First-principles data

| Formula | Case | Theory | Remark | Stiffness tensor element c11 [GPa] | Stiffness tensor element c22 [GPa] | Stiffness tensor element c33 [GPa] | Stiffness tensor element c23 [GPa] | Stiffness tensor element c13 [GPa] | Stiffness tensor element c12 [GPa] |
|---|---|---|---|---|---|---|---|---|---|
| ZrO2:Sc (Pca2₁, 6.25% cation-site substitution, 1.56% of O sites vacant for charge balance) | unstressed, one Zr30Sc2O63 special quasi-random structure, single-domain, long axis labelled 1, positive 3 along the polarization relative to the fluorite parent phase | DFT-HSE06 | not checked against measurements | 341 | 394 | 396 | 130 | 100 | 133 |